Calculated properties

NH<sub>3</sub> on Ge(100)-(2×1) where every dimer carries one OH on one atom and one H on the other, the OH always on the same side of the row (molecular adsorbate, areal density 0.78 nm⁻²) was studied in HSE06-D3//r2SCAN+rVV10 (remark: not checked against measurements), where its adsorption energy (negative if bound) equals -0.67 eV.